## Ag3 Cl8 Co1 Na3 (R-3m, no. 166)
r2SCAN+U shifted to the HSE06 gap results
refractive index at 589 nm (across c): 1.77
refractive index at 589 nm (along c): 1.79

## Al1 Pd2 Sr1 Zn1 (I-4m2, no. 119)
r2SCAN meta-GGA results
field gradient Vzz (Al): -0.68 ×10²¹ V/m²
field gradient's asymmetry (Al): 0.00
quadrupole coupling size (Al): 2.42 MHz
highest NQR line (Al): 0.726 MHz